crystal  space group  theory  magnetic moment per atom [Bohr magnetons per atom]
Cs2GeTeSe2  #12  r²SCAN+rVV10  0.0